AgAu3Zn4 (R-3m) by r²SCAN -> plasma frequency ωp 8.67 eV, rms Fermi velocity ⟨v_F²⟩^(1/2) 14.1 ×10⁵ m/s, figure of merit ρ0λ 9.39 ×10⁻¹⁶ Ω m², lowest Drude plasma frequency 8.25 eV, largest principal value of ωp 8.88 eV, resistivity scaling figure of merit ρλ for the best axis 8.96 ×10⁻¹⁶ Ω m²
Ni2Au (Fd-3m) by r²SCAN -> plasma frequency ωp 5.53 eV, rms Fermi velocity ⟨v_F²⟩^(1/2) 4.26 ×10⁵ m/s, figure of merit ρ0λ 8.05 ×10⁻¹⁶ Ω m², degree of spin polarization of the current 21 %
K2Pd3Tl (R-3m) by r²SCAN -> plasma frequency ωp 4.11 eV, rms Fermi velocity ⟨v_F²⟩^(1/2) 7.25 ×10⁵ m/s, figure of merit ρ0λ 22.4 ×10⁻¹⁶ Ω m², lowest Drude plasma frequency 3.22 eV, largest principal value of ωp 5.48 eV, resistivity scaling figure of merit ρλ for the best axis 13.7 ×10⁻¹⁶ Ω m²
BaPdGa (Pbcm) by r²SCAN -> plasma frequency ωp 2.86 eV, rms Fermi velocity ⟨v_F²⟩^(1/2) 4.40 ×10⁵ m/s, figure of merit ρ0λ 30.6 ×10⁻¹⁶ Ω m², lowest Drude plasma frequency 1.73 eV, largest principal value of ωp 3.44 eV, resistivity scaling figure of merit ρλ for the best axis 22.9 ×10⁻¹⁶ Ω m²
LaPtIn3 (I4mm) by r²SCAN -> plasma frequency ωp 4.76 eV, rms Fermi velocity ⟨v_F²⟩^(1/2) 6.88 ×10⁵ m/s, figure of merit ρ0λ 15.4 ×10⁻¹⁶ Ω m², lowest Drude plasma frequency 4.30 eV, largest principal value of ωp 4.97 eV, resistivity scaling figure of merit ρλ for the best axis 14.2 ×10⁻¹⁶ Ω m²
CrPd5Cu4 (P4/mmm) by r²SCAN -> plasma frequency ωp 2.97 eV, rms Fermi velocity ⟨v_F²⟩^(1/2) 3.37 ×10⁵ m/s, figure of merit ρ0λ 22.3 ×10⁻¹⁶ Ω m², lowest Drude plasma frequency 2.88 eV, largest principal value of ωp 3.14 eV, resistivity scaling figure of merit ρλ for the best axis 22.0 ×10⁻¹⁶ Ω m²
Sr2Pd7Al12 (P-6) by r²SCAN -> plasma frequency ωp 3.56 eV, rms Fermi velocity ⟨v_F²⟩^(1/2) 4.85 ×10⁵ m/s, figure of merit ρ0λ 21.0 ×10⁻¹⁶ Ω m², lowest Drude plasma frequency 2.48 eV, largest principal value of ωp 5.07 eV, resistivity scaling figure of merit ρλ for the best axis 11.7 ×10⁻¹⁶ Ω m²
Sr2PdBr (P21/m) by r2SCAN+rVV10 -> plasma frequency ωp 2.39 eV, rms Fermi velocity ⟨v_F²⟩^(1/2) 4.17 ×10⁵ m/s, figure of merit ρ0λ 38.2 ×10⁻¹⁶ Ω m², lowest Drude plasma frequency 1.47 eV, largest principal value of ωp 3.00 eV, resistivity scaling figure of merit ρλ for the best axis 25.5 ×10⁻¹⁶ Ω m²